First-principles data

Sn2TiS6 in C2/m by r2SCAN+rVV10 => calculated largest Eg near the Fermi energy 0.605 eV, calculated HOMO-LUMO energy gap ΔEHL 0.605 eV
Al3GaIn2N6 in P3m1, neutral In-on-Al antisite (In(Al)) (site 2 of 3), 36-atom cell by HSE06@PBE => calculated largest Eg near the Fermi energy 1.912 eV, calculated HOMO-LUMO energy gap ΔEHL 1.912 eV
Zn2Cd3BeS6 in P3m1, Al substitutional on Cd (Al(Cd)) (site 1 of 3), 1 in 9 by r²SCAN => calculated largest Eg near the Fermi energy 1.720 eV, calculated HOMO-LUMO energy gap ΔEHL 0.000 eV
TiSiC2 in P3m1, P substitutional on C (P(C)) (site 2 of 8), 1 in 24 by GGA-PBEsol => calculated largest Eg near the Fermi energy 0.513 eV, calculated HOMO-LUMO energy gap ΔEHL 0.000 eV